We ran MACE-MPA-0 (machine-learned potential) on neutral interstitial O in rock-salt lead sulfide (32-atom cell, S-rich growth conditions) and found that its formation energy is -0.7 eV.
When a neutral O vacancy (next to 1 V) in VNbMo2O10 (No. 99) (28-atom supercell, referenced to the pure elements) is calculated with PW91 (remark: doubtful: it includes the strain energy of another functional's geometry), the formation energy is 2.9 eV.
When neutral Si on the Co site in CoNi2Si6 (No. 164) (36-atom supercell, referenced to the pure elements) is calculated with DFT (LDA) (remark: doubtful: it includes the strain energy of another functional's geometry), the formation energy is 3.5 eV.
We ran DFT-PBE on neutral W on the Mo site in TaW2MoN4 (No. 156) (32-atom supercell, referenced to the pure elements) and found that its formation energy is 0.2 eV.